| crystal | symmetry | case | theory | remark | result |
|---|---|---|---|---|---|
| amorphous indium-zinc oxide (5:1 In:Zn) | - | O atom (neighbours Zn at 1.91 Å (which has 4 O), In at 2.11 Å (6 O), In at 2.15 Å (6 O)), defect-free, quenched sample 5, rearranged to a lower form, 1 eV broadening, energy scale calibrated to ZnO's measured peak | r2SCAN with half a core hole | such values missed their lab check; a learned potential made the glass | onset of the O K-edge absorption (where the cross-section reaches 0.25 Mb) 531.53 eV; centroid of the O K-edge absorption (over 528 to 548 eV) 538.31 eV; peak energy of the O K-edge absorption (1st of 3 peaks) 533.5 eV; peak energy of the O K-edge absorption (2nd of 3 peaks) 537.5 eV; peak energy of the O K-edge absorption (3rd of 3 peaks) 544.7 eV |
| SiC | P63mc | Nb on Si's site at the threading edge (a-type) dislocation, 4H polytype, Burgers vector 1/3⟨11-20⟩, line along [0001], glide plane (1-100), lowest core structure found, one defect per 10.1 Å of line | HSE06 on r2SCAN geometries | the same calculation in r2SCAN missed its lab check in Si; may not be converged with the cell's size; a better reconstructed core would probably bind less | binding energy to the dislocation (positive if they attract, Fermi level at mid-gap, charge 0 at the core and +1 in the bulk) 3.70 eV; binding energy to the dislocation (positive if they attract, charge +1) 3.31 eV; binding energy to the dislocation (positive if they attract, charge 0) 4.21 eV; binding energy to the dislocation (positive if they attract, charge -1) 5.28 eV |
| the reaction CH3Cl* → CH3* + Cl* on Al/Cu-terminated θ-CuAl2(101) | - | - | r2SCAN+rVV10//rev-vdW-DF2 | the same calculation in rev-vdW-DF2 missed its lab check | activation barrier from the adsorbed reactant 0.54 eV; energy of the transition state relative to the gas-phase reactant 0.24 eV |
| amorphous In-Ga-Zn oxide (In:Ga:Zn = 1:3:2) | - | O atom (bonded to 1 In, 2 Ga and 1 Zn; to 1 In and 2 Ga without the defect; 3.35 Å from the defect) at an O vacancy (charge 0; the missing O was bonded to 1 In and 2 Zn; nearest metals Zn at 1.8 Å, In at 1.8 Å, Zn at 1.8 Å, In at 3.4 Å and In at 3.4 Å) | r²SCAN | not checked against measurements; a learned potential made the glass; with the core hole its sign may differ | initial-state O 1s binding-energy shift (relative to its element's mean in the defect-free film) -0.03 eV; initial-state O 1s binding-energy shift (relative to the same atom without the defect) -0.10 eV |
| H2O* dissociation to OH* + H* on Cl/Mo(110) with 8.9 Cl atoms/nm² | - | 1.12 nm² cell | rev-vdW-DF2 | the barrier may be too high, as the path starts above the reactants' lowest state; the layer rearranges into a higher form than its reference, and a lower one may exist | O-H distance in the transition state (breaking bond) 1.28 Å; magnitude of the transition state's imaginary frequency (rigid slab) 1255 cm-1; net Bader charge on the adsorbate in the transition state -0.44 e; zero-point correction to the forward barrier -0.13 eV |
| gas-phase reaction Ru(cymene) + Si(OH)3(Si(OH)3) → Ru(Si(OH)3)2(cymene) | - | second reactant: a molecular model of an oxygen vacancy, which is an Si-Si bond; surface modeled: silica; cymene: p-cymene | ωB97X-D3(BJ) | the new group bends back onto the metal, which a surface may not allow | Si-Si distance (broken bond, in the product) 2.97 Å; Si-Si Mayer bond order (broken bond, in the product) 0.15; Ru-Si distance (shorter new bond in the product) 2.23 Å; Ru-Si Mayer bond order (shorter new bond in the product) 0.94; Ru-Si distance (longer new bond in the product) 2.31 Å; Ru-Si Mayer bond order (longer new bond in the product) 0.92 |
| a single Si adatom on Zr(0001) | - | - | transition-state theory on RPBE with PBEsol's prefactor | the same calculation in r2SCAN+rVV10 missed its lab check on barriers; the program warned about an electronic state; the slab's magnetism may be an artefact; only a scale, as the barrier is under 3 kT | rate per path of hopping in the easiest direction (250 °C) 5.7e+11 s⁻¹; rate per path of hopping in the easiest direction (400 °C) 9.7e+11 s⁻¹ |
| heavily doped InP (F-43m) with 1.56% substitution of In by C ([C] = 3.1×10²⁰ cm⁻³) | - | periodic array of neutral dopants, at the undoped r2SCAN+rVV10 lattice, site symmetry 3m, no spin-orbit coupling | LAK on r2SCAN geometries | not checked against measurements; another form is close in energy, and other methods may prefer it | computed mean energy of the minority-spin C p level in the gap (above the valence band edge) 1.41 eV; computed bottom of the minority-spin C p level in the gap (above the valence band edge) 1.39 eV; computed top of the minority-spin C p level in the gap (above the valence band edge) 1.44 eV; filling of the minority-spin C p level in the gap 0.0 %; share on C of the minority-spin C p level in the gap 29 % |